Computed values

orthorhombic HfO<sub>2</sub> (space group Pbca, antipolar), film constrained in plane to the (101) net of the polar phase, biaxially strained by -1%, in its own energetically favored orientation by r2SCAN+rVV10 -> volume/cation 32.61 Å3, (σ<sub>xx</sub> + σ<sub>yy</sub>)/2 with z along the plane normal, tensile positive -3.0 GPa
β-Si<sub>3</sub>N<sub>4</sub> (0001) facet functionalized with NH<sub>2</sub> at 6.0/nm² and NH at 6.0/nm², Si atom (in C4H11NSi; bonded to 2 H and N, and to N of the surface) of the adsorbed product of the step N-SiH2(NEt2)* + H → N-SiH2(NEtCHMe)* + H2 (earlier: SiH2(NEt2)2 binds at N-H and loses NEt2 as HNEt2), areal coverage of 0.67 per square nanometer by r2SCAN+rVV10 (remark: the product may have lower forms) -> r(Si-H) 1.49 Å, r(Si-N) 1.75 Å, length of the Si-N bond to the substrate 1.70 Å, perpendicular height above the outermost heavy atom of the adsorbate-free substrate 1.6 Å